Computed values

## beta-Si3N4 in P63/m, O on N's site next to Si on N's site, in its lowest form at each charge
HSE06 hybrid DFT results
remark: the supercell may bias an open shell's anisotropy; not checked against measurements
dE_f/dε_∥ ((001) biaxial strain, tension positive, charge state -1, E_F = E_VBM): -165 meV/%
dE_f/dε for uniaxial stress ∥ [100] (ε > 0 in tension, q = -1, E_F = E_VBM, min. over orientations): -111 meV/%
max. dE_f/dε over orientations (uniaxial stress ∥ [100], tensile ε > 0, q = -1, E_F = E_VBM): 30 meV/%

## ZnGaInO4 in P2/m, defect pair of substitutional N on the O site and substitutional N on the O site, with its cations ordered, in its lowest form at each charge
r2SCAN meta-GGA results
remark: the supercell may bias an open shell's anisotropy; not checked against measurements
dE_f/dε_∥ ((001) biaxial strain, tension positive, charge state +1, E_F = E_VBM): 120 meV/%
dE^f/dε under [100] uniaxial tension, charge state +1, E_F = E_V: -23 meV/%